First-principles data

Within CHGNet 0.3.0 (machine-learned potential), SrCrO4 (space group Imma) is found to have a θ_D from elastic constants of 219.5 K.
Nb2VWC3 (space group R3m) was studied in HSEsol, where its density of states within about 0.4 eV of the Fermi energy equals 0.271 states/eV per atom.
Within r2SCAN, HfPd2 (space group I4/mmm) is found to have a density of states within about 0.4 eV of the Fermi energy of 0.523 states/eV per atom.
Within MACE-MPA-0 (machine-learned potential), neutral calcium on the silver site (9-fold site) in Ca5Ag3 (space group Fmmm) (32-atom cell, Ag-rich) is found to have an energy of formation of 2.36 eV.
The (100) surface of La3Co2Si2N3 (space group I4/mmm) (7.5 Å film) was studied in r2SCAN, where its theoretical electronic band gap equals 0.00 eV.
Within r²SCAN+rVV10, the YScIr(001) surface (space group Pnma) (12.8 Å film) (remark: doubtful: it includes the strain energy of another functional's geometry) is found to have a surface energy of 1.37 J/m2.
Y2Sc4AlIn3N10 (space group C2) was studied in HSE06 (remark: doubtful: it includes the strain energy of another functional's geometry), where its formation energy referenced to the C2/m phases of YSc2In2N5 and YSc2Al2N5 equals 13.14 meV/atom.
Within PET-OMat-S (machine-learned potential), HfZrAsP (space group P-6m2) (remark: without LO-TO splitting) is found to have a maximum zone-center phonon frequency (no LO-TO splitting) of 374 cm⁻¹.